Computed values

otherwise bare Si(001)-(2×1), reaction H* + H* → H2(g) (recombinative desorption) at facing atoms of two dimer rows (Si-H and Si-H), 2.36 nm² slab cell by rev-vdW-DF2//r2SCAN+rVV10 (remark: not checked against measurements; a bare dimer is flat rather than buckled in some state; a state with two lone dangling bonds may have a lower, spin-polarized form; includes a rearrangement after desorption; its electronic state is in doubt) → product desorption energy -0.47 eV